When the band of the N-H stretch of weakly hydrogen-bonded NH bonded to two Si (2 modes per cell) at the reacting site before the step N-H* + MoF6 → N-MoF5* + HF on (0001)-oriented β-Si3N4 with 6.0 NH2 and 6.0 NH surface species per nm² (cell area 1.5 nm²) is calculated with DFT-PBEsol (remark: such values missed their lab check in r2SCAN+rVV10), the harmonic vibrational frequency (intensity-weighted average) is 3162 1/cm.

When the band of the bend of NH bonded to Al and Mo (mixed with the antisymmetric Mo-O stretch of O bonded to Mo; one mode per cell) at the reacting site after the step N-H* + MoO2Cl2 → N-MoO2Cl* + HCl on AlN(10-10) surface with each top-layer Al capped by one NH2 and each top-layer N by one H (cell area 0.9 nm²) is calculated with DFT-PBEsol (remark: the product may have lower forms), the harmonic normal-mode frequency is 996 1/cm.

We ran DFT-PBEsol on the band of the bend of OH bonded to two Hf (the lower in wavenumber of 2 such; 3 modes per cell) at the reacting site before the step O-H* + HfI4 → O-HfI3* + HI on hydroxylated m-HfO2(-111) surface (OH coverage: 2.3 nm⁻² terminal, 2.3 nm⁻² bridging) (cell area 1.3 nm²) (remark: such values missed their lab check in r2SCAN+rVV10) and found that its harmonic vibrational frequency (intensity-weighted average) is 1023 1/cm.

We ran rev-vdW-DF2 on the band of the wag of CH2 bonded to two C (one mode per cell) at the reacting site after the step Si-H* + Si(nPr)Cl3 → Si-Si(nPr)Cl2* + HCl on hydrogen-terminated silicon (100)-(2×1) with one hydrogen atom at each end of every dimer (cell area 1.2 nm²) (remark: the product may have lower forms) and found that its harmonic normal-mode frequency is 1315 1/cm.